1. gaseous SiH2ClBr, name: bromochlorosilane: binary-encounter-Bethe (BEB) theory on Hartree-Fock orbitals with an ωB97M-V threshold (remark: not checked against measurements) total electron-impact ionization cross section Q_ion(12 eV) 0.273 Å², total electron-impact ionization cross section Q_ion(15 eV) 1.53 Å², total electron-impact ionization cross section Q_ion(20 eV) 4.30 Å², total electron-impact ionization cross section Q_ion(30 eV) 7.85 Å², total electron-impact ionization cross section Q_ion(50 eV) 10.4 Å², total electron-impact ionization cross section Q_ion(70 eV) 10.6 Å²
2. amorphous In-Ga-Zn oxide (In:Ga:Zn = 5:1:3), O atom (bonded to 3 In and 1 Zn; 3.24 Å from the defect) at an O vacancy holding two H (charge 0; as two H on metals; the missing O was bonded to 3 In and 1 Zn; nearest metals In at 2.0 Å, In at 2.5 Å, Zn at 2.5 Å, In at 2.7 Å and In at 2.8 Å): HSE06 on r²SCAN geometries (remark: such values missed their lab check; a learned potential made the glass; includes a lasting rearrangement of the glass) ¹⁷O quadrupole coupling constant (C_Q) 1.37 MHz
3. N on O's site in amorphous In-Ga-Zn oxide (In:Ga:Zn = 2:2:1), at an O site originally bonded to In at 2.04 Å, In at 2.06 Å, In at 2.07 Å, Fermi level at the conduction band minimum, against ½N2 and ½O2: DD-PBE0 (remark: a learned potential made the glass; not checked against measurements, and a related check on crystals missed; a single hole may be bound too weakly; one site in one model) defect formation energy E^f[X^q] for q = 0 4.87 eV
4. Al/Rh-terminated RhAl(110) with adsorbed CH3O: optB88-vdW//rev-vdW-DF2 (remark: the same calculation in rev-vdW-DF2 missed its lab check) formation energy relative to CH4(g), H2O(g) and H2(g) 0.14 eV
5. fcc Rh(111) / 1 atomic plane of hcp Ti(0001) / fcc Rh(111) junction, layers given from bottom to top, coincidence supercell of 16:13:16 surface cells, strain ≤ 1%, close-packed directions rotated by 14° then 14° from one crystal to the next, leads in twin orientation: r²SCAN + Landauer transport (remark: this method missed its lab check on sharp joins of pure metals; an idealized interface) area-specific resistance 0.855 fΩ m², mean reflection coefficient for electrons 65.5 %, specific Landauer conductance (per unit area) 0.7665 ×10¹⁵ S/m²
6. amorphous HfO2 film on amorphous Al2O3, O atom (bonded to 1 Al at 1.83 Å and 3 Hf at 2.12 to 2.30 Å; 2.6 Å from the defect's centre; 0.6 Å into the amorphous HfO2 from the interface) at an O vacancy (charge -2; 0.5 Å into the amorphous Al2O3 from the interface) in a stack: HSE (remark: one small model of the interface) IAO atomic charge of oxygen in the electronic ground state -0.79 e
7. neutral Ge atom interacting with a neutral Cd atom in vacuum, lowest-energy state found, μ > 0 for Cd(δ+) polarity: scalar-relativistic r²SCAN dipole moment at R = 0.8 Å -1.11 D, dipole moment at R = 0.9 Å 0.28 D, dipole moment at R = 1 Å -0.39 D, dipole moment at R = 1.1 Å -0.97 D, dipole moment at R = 1.2 Å -0.49 D, dipole moment at R = 1.3 Å -0.08 D
8. Y_Hf–V_O pair at the 180° domain wall lying in the (010) plane of the polar o-phase (Pca2₁) of Hf0.5Zr0.5O2, wall retaining the tetragonal pattern and polar-layer alignment and moving with O kept inside its cation tetrahedron, layer-by-layer cation order along [001], q = +1, defect at reduced coordinates (0, 0, 0) and (-0.25, -0.25, 0.25) of the nonpolar parent structure, 3-fold oxygen site, 53 Å² of wall per defect: LDA on r²SCAN+rVV10 geometries (remark: not checked against measurements; the wall slides freely from some places; only estimated from the clean wall's barrier; uncorrected for its images' field, which can attract the wall) overall energy barrier for the domain wall to pass the defect, easier direction 1.394 eV, Ea for domain-wall motion past the defect (overall, hard direction) 1.447 eV
9. Sc,Nb-codoped polar orthorhombic ZrO2 (Pca2₁) with 6.25% Sc and 6.25% Nb on the cation sites, 0 GPa, one Zr28Sc2Nb2O64 quasirandom supercell, spatially uniform +P to −P switching, tetragonal pathway: r²SCAN (remark: the same calculation in r2SCAN+rVV10 missed its lab check; real films switch at far lower fields) homogeneous-switching coercive field from the path's steepest slope, forward 9.3 MV/cm, intrinsic coercive field from max. dE/dP along the path, backward switching 9.6 MV/cm
10. atomic H adsorbed on Mo(110), with half a layer of O in threefold hollows (2×1), 0.89 adsorbates per nm²: r²SCAN+rVV10 Q_Bader(adsorbate), net -0.43 e, work function shift upon adsorption 0.05 eV, size of the Hirshfeld-partitioned spin moment on the adsorbed species 0.00 μ_B
11. elementary step CF2O* + * → CFO* + F* on Co(0001): r²SCAN+rVV10//rev-vdW-DF2 (remark: the same calculation in rev-vdW-DF2 missed its lab check) activation barrier relative to the adsorbed reactant 0.04 eV, transition-state energy relative to the gas-phase reactant -0.56 eV
12. ZnEt2 adsorbed on fluorinated bixbyite In2O3(111), with 10.1 F per nm², intact molecule, surface coverage 0.56 nm^-2: r²SCAN+rVV10 (remark: the gap nearly closes, so it's sensitive to the cell and method; one of several forms of this termination; at best metastable, as a reacted form is lower in r2SCAN+rVV10) shortest bond from adsorbate Zn to surface O 2.08 Å, shortest bond from adsorbate Zn to surface F 1.98 Å, largest-magnitude change in Zn-C bond length on adsorption (signed) 0.210 Å, largest Δd(C-C) on adsorption -0.041 Å